Q: What does r2SCAN meta-GGA give for the random-alloy phase of Nb$_{0.75}$W$_{0.25}$ (space group Im$\bar{3}$m)?
A: The formation energy is -0.01 eV/atom.

Q: What does r2SCAN meta-GGA give for the (110) surface of CaTi5O11 (space group Pnma) (ending in O over half a plane of Ti, 3 O, Ti, O, CaO2, Ti, half a plane of Ti, O, 2 O, Ti and O)?
A: The surface energy is 1.26 J/m2.

Q: What does r²SCAN with HSE06 band edges give for a fluorine atom occupying an oxygen lattice site in KNa$_2$P$_3$O$_9$ (space group P$\bar{1}$) (Wyckoff position 2i (0.39, 0.11, 0.23))?
A: The transition level above valence band (+1/-1) is 4.52 eV and the transition level below conduction band (+1/-1) is 2.64 eV.

Task: estimate the r²SCAN+rVV10 result for InGeTe (space group R$\bar{3}$m).
Answer: theoretical band gap with spin-orbit coupling 0.00 eV

Q: What does r2SCAN meta-GGA give for the (103) surface of samarium manganese silicide (SmMnSi) (space group P4/nmm) (outermost layer Si, subsurface Sm, Mn and Si)?
A: The work function is 3.33 eV.

Q: What does r²SCAN with HSE06 band edges give for antisite calcium on the tantalum sublattice in CaTa$_2$O(P$_4$O$_{13}$)(P$_2$O$_7$) (space group C2/m) (on the 4g position, fractional coordinates 0, 0.24, 0) (remark: further charges may be stable)?
A: The transition level above valence band (0/-1) is 1.55 eV, the transition level below conduction band (0/-1) is 3.26 eV, the transition level above valence band (-1/-2) is 1.87 eV, the transition level below conduction band (-1/-2) is 2.95 eV, the transition level above valence band (-2/-3) is 2.43 eV and the transition level below conduction band (-2/-3) is 2.39 eV.

Task: estimate the r2SCAN meta-GGA result for the (001) surface of intermetallic La$_2$Y$_3$Ni$_2$ (space group C2/m) (outermost layer half a layer of Y, subsurface La).
Answer: work function 3.03 eV

Task: estimate the HSE06 hybrid DFT result for a random alloy of CuAlTeS (space group I-42d).
Answer: theoretical band gap with spin-orbit coupling 2.04 eV

Q: What does r2SCAN meta-GGA give for a single silicon impurity atom in yttrium nickel arsenide (YNi$_4$As$_2$) (space group P4$_2$/mnm) (remark: it replaces As; with a chemical potential of -0.96 eV for the replaced atom)?
A: The heat of solution from its element is -1.04 eV.

Task: estimate the HSE06 hybrid DFT result for an oxygen atom occupying a nitrogen lattice site in hafnium nitride (Hf$_3$N$_4$) (space group C2/m) (Wyckoff position 4i (0.15, 0, 0.34)) (remark: further charges may be stable).
Answer: transition level above valence band (+1/0) 1.89 eV and transition level below conduction band (+1/0) 0.00 eV

Task: estimate the r²SCAN with HSE06 band edges result for an aluminum atom occupying a titanium lattice site in calcium titanium oxide (Ca$_2$TiO$_4$) (space group Pnma) (remark: further charges may be stable).
Answer: unpaired electrons (charge 0) 1 and unpaired electrons (charge -1) 0.00

Task: estimate the r²SCAN+rVV10 with HSE06 band edges result for Cs on Tb's site in CsTbZnSe3 (space group Cmcm) (remark: further charges may be stable).
Answer: emission width at 300 K (electron capture at charge -1) 0.43 eV

Task: estimate the r²SCAN with HSE06 band edges result for antisite scandium on the yttrium sublattice in yttrium scandium oxide (YScO$_3$) (space group Ibca) (crystallographic site 8e at (0, 0.25, 0.04), synthesis conditions most favoring the defect) (remark: further charges may be stable).
Answer: formation energy with Fermi level at valence band top (charge 0) 0.03 eV

Q: What does r2SCAN meta-GGA give for the (110) surface of Fe4Al3Ge (space group P4/mmm) (ending in Fe4Al3Ge over Fe4Al3Ge)?
A: The tensile surface stress averaged over directions is 1.0 N/m.

Q: What does r2SCAN meta-GGA give for the (100) surface of intermetallic Pd$_3$In$_7$ (space group Im$\bar{3}$m) (outermost layer Pd, subsurface Pd$_4$In$_4$)?
A: The work function is 4.21 eV.

Task: estimate the HSE06 hybrid DFT result for a sulfur atom occupying an oxygen lattice site adjacent to hydrogen in an interstitial position in baddeleyite-type HfO$_2$ (remark: a level of S_O–H_i may be missing).
Answer: transition level above valence band (+3/+1) 1.83 eV, transition level below conduction band (+3/+1) 3.86 eV, transition level above valence band (+1/-1) 4.05 eV and transition level below conduction band (+1/-1) 1.64 eV

Task: estimate the r2SCAN meta-GGA result for a neutral oxygen monovacancy in ordered Hf$_{0.5}$Ti$_{0.5}$O$_2$ (space group I4$_1$/a) (O-rich limit).
Answer: formation energy 5.89 eV

Task: estimate the r2SCAN meta-GGA result for the (210) surface of HfTi3N4 (space group Pm-3m) (ending in HfN (out of HfTiN2) over Ti2N2 and, on the other side, ending in TiN (out of HfTiN2) over Ti2N2).
Answer: mean surface energy 2.29 J/m² and mean tensile surface stress averaged over directions 1.9 N/m

Q: What does HSE06 hybrid DFT give for N on C's site next to Si on C's site in 4H-SiC (space group P63mc)?
A: The metastable transition level above valence band (+1/0) is 3.14 eV, the metastable transition level below conduction band (+1/0) is 0.00 eV, the metastable transition level above valence band (0/-1) is 3.07 eV and the metastable transition level below conduction band (0/-1) is 0.07 eV.

Q: What does r2SCAN meta-GGA give for the (100) surface of L21 Ni$_2$NbSn (outermost layer half a layer of Ni, subsurface NbSn)?
A: The tensile surface stress averaged over directions is 0.4 N/m.

Task: estimate the r²SCAN with HSE06 band edges result for antisite zinc on the strontium sublattice in strontium zinc sulfide (Sr$_2$ZnS$_3$) (space group Pnma) (direct coordinates 0.24 0.25 0.96, Wyckoff symbol 4c) (remark: further charges may be stable).
Answer: transition level above valence band (+2/0) 0.42 eV, transition level below conduction band (+2/0) 2.96 eV, transition level above valence band (0/-1) 2.79 eV, transition level below conduction band (0/-1) 0.59 eV, transition level above valence band (-1/-2) 3.24 eV and transition level below conduction band (-1/-2) 0.14 eV

Q: What does r²SCAN with HSE06 band edges give for a vanadium atom occupying a zirconium lattice site in copper zirconium sulfide (Cu$_4$Zr$_7$S$_{16}$) (space group R3m) (Wyckoff position 9b at (0.16, 0.84, 0.39), most favourable chemical potential limit for the defect)?
A: The formation energy with Fermi level at valence band top (charge +1) is 0.84 eV, the formation energy with Fermi level at valence band top (charge 0) is 1.19 eV and the formation energy with Fermi level at valence band top (charge -1) is 1.89 eV.

Q: What does r2SCAN meta-GGA give for the (100) surface of Heusler ScPd$_2$Al (space group Fm$\bar{3}$m) (outermost layer half a layer of Pd, subsurface ScAl)?
A: The work function is 4.29 eV.

Q: What does r2SCAN meta-GGA give for the (010) surface of LaPdAs2 (space group Cmcm) (ending in As over La)?
A: The work function is 4.76 eV.

Task: estimate the HSE06 hybrid DFT result for a magnesium atom occupying a hafnium lattice site adjacent to a tungsten atom occupying a hafnium lattice site in ordered Hf$_{0.5}$Zr$_{0.5}$O$_2$ (space group Pc) (chemically ordered alloy) (remark: some electrons of Mg_Hf–W_Hf(-6) may be the host's own; Mg_Hf–W_Hf(-6) may not be converged; some electrons of W_Hf(-6) may be the host's own; W_Hf(-6) may not be converged; the host may rearrange around W_Hf(-6)).
Answer: binding energy (positive if they attract) (Fermi level at the conduction band's bottom) -0.96 eV

Q: What does r²SCAN+U give for the random-alloy phase of Y$_{0.125}$Ca$_{0.875}$VO$_3$ (space group Pnma)?
A: The mixing energy is -7.2 meV/atom, the interaction parameter is -0.328 eV per shared site, the net spin moment is 0.00 μB/atom, the density is 4.46 g/cm³ and the volume above Vegard's law is -0.2 %.

Task: estimate the r²SCAN+rVV10 result for the (001) surface of silver indium telluride (AgIn$_5$Te$_8$) (space group P$\bar{4}$2m) (outermost layer half a layer of Ag, subsurface 2 Te).
Answer: surface energy 0.28 J/m2

Task: estimate the r2SCAN meta-GGA result for ordered Mg$_{0.25}$Zn$_{0.75}$O (space group Pmn2$_1$).
Answer: nearest neighbours (Mg–O) 1.96 Å and nearest neighbours (Zn–O) 1.97 Å

Task: estimate the HSE06 hybrid DFT result for a carbon atom occupying an aluminum lattice site adjacent to a titanium atom occupying an aluminum lattice site in α-Al$_2$O$_3$ (space group R$\bar{3}$c) (remark: C_Al–Ti_Al(-4) has rearranged away from the named sites; the host may rearrange around C_Al–Ti_Al(-4)).
Answer: net spin moment (charge -4) 0 μB

Task: estimate the r2SCAN meta-GGA result for the (11$\bar{2}$0) surface of zinc titanium nitride (ZnTiN$_2$) (space group P3m1) (outermost layer ZnTiN$_2$, subsurface ZnTiN$_2$).
Answer: tensile surface stress averaged over directions 0.8 N/m

Q: What does HSE06 hybrid DFT give for the (100) surface of Cs$_3$SbO$_3$ (space group P2$_1$3) (outermost layer O, subsurface Cs, SbO and O, from the bulk band edges)?
A: The ionization energy is 4.89 eV.

Q: What does r2SCAN meta-GGA give for the (010) surface of intermetallic Ru$_2$PdGa$_3$ (space group Cmmm) (outermost layer Ga, subsurface Ru)?
A: The tensile surface stress averaged over directions is 3.8 N/m.